Computed values

- HfZr3N4 (No. 166), substitutional W on the Zr site (site 2 of 2), 1 out of 12: PBEsol density of states N(E) averaged over approximately EF ± 0.4 eV 0.315 states/eV per atom
- GaAl2 (No. 15): r2SCAN density of states N(E) averaged over approximately EF ± 0.4 eV 0.391 states/eV per atom
- Ni3CuAl4 (R-3m): PBEsol density of states N(E) averaged over approximately EF ± 0.4 eV 0.330 states/eV per atom
- C14 Laves phase TaCo2: PBE density of states N(E) averaged over approximately EF ± 0.4 eV 1.383 states/eV per atom
- WMoP3As (No. 8), neutral As monovacancy, simulation box of 36 atoms: r2SCAN density of states N(E) averaged over approximately EF ± 0.4 eV 0.421 states/eV per atom
- VFeCoSi (No. 216): PW91 density of states N(E) averaged over approximately EF ± 0.4 eV 0.619 states/eV per atom, spin polarization P close to the Fermi level 66.99 %, largest local magnetic moment (spin contribution) 1.041 Bohr magnetons
- PtSeTe (No. 164): rev-vdW-DF2 (remark: doubtful) density of states N(E) averaged over approximately EF ± 0.4 eV 0.349 states/eV per atom
- Be12Ti (I4/mmm): LDA density of states N(E) averaged over approximately EF ± 0.4 eV 0.220 states/eV per atom
- PtAgCuIn (No. 47): LDA density of states N(E) averaged over approximately EF ± 0.4 eV 0.363 states/eV per atom
- LiCo6P4 (No. 187), substitutional Te on the P site (9-fold site), Te doping level: 25%: LDA density of states N(E) averaged over approximately EF ± 0.4 eV 0.653 states/eV per atom
- CaLa3Sn2 (No. 164): PBEsol density of states N(E) averaged over approximately EF ± 0.4 eV 1.082 states/eV per atom
- Si5C (No. 44), neutral Si monovacancy (next to 1 C), simulation box of 30 atoms: GFN1-xTB (tight binding) density of states N(E) averaged over approximately EF ± 0.4 eV 0.244 states/eV per atom
- LiAlPI (No. 160), substitutional Hg on the Li site, 1 out of 7: PBE density of states N(E) averaged over approximately EF ± 0.4 eV 0.202 states/eV per atom
- NbW3B4 (Amm2): revPBE density of states N(E) averaged over approximately EF ± 0.4 eV 0.368 states/eV per atom
- rock-salt TaC (Fm-3m), neutral H interstitial, 32-atom cell: PBEsol density of states N(E) averaged over approximately EF ± 0.4 eV 0.285 states/eV per atom
- α′-Ag3In (Pm-3m): PBE+D3(BJ) (remark: doubtful) density of states N(E) averaged over approximately EF ± 0.4 eV 0.338 states/eV per atom
- YSc6N7 (No. 166), substitutional O on the N site (site 4 of 4), O doping level: 14.3%: LDA density of states N(E) averaged over approximately EF ± 0.4 eV 0.141 states/eV per atom
- NbWS3Se (No. 1): rVV10 density of states N(E) averaged over approximately EF ± 0.4 eV 0.499 states/eV per atom
- W9Ge6Si10Sb2 (Cm), close pair: PBE density of states N(E) averaged over approximately EF ± 0.4 eV 0.253 states/eV per atom, E_int of the pair (< 0 for attraction) -0.166 eV
- Si5C4Ge (Cm): PBE+D3 density of states N(E) averaged over approximately EF ± 0.4 eV 0.096 states/eV per atom
- ZrTiGe2Si2 (F222): r2SCAN+rVV10+SOC density of states N(E) averaged over approximately EF ± 0.4 eV 0.331 states/eV per atom
- Sn2Si3C4Ge (Cm), N substituting for C (site 4 of 4), 1 in 12: r2SCAN+SOC density of states N(E) averaged over approximately EF ± 0.4 eV 0.147 states/eV per atom
- Ta2VN3 (No. 174): PBEsol density of states N(E) averaged over approximately EF ± 0.4 eV 0.267 states/eV per atom
- TiNb2MoSi8 (C222): MS2 density of states N(E) averaged over approximately EF ± 0.4 eV 0.354 states/eV per atom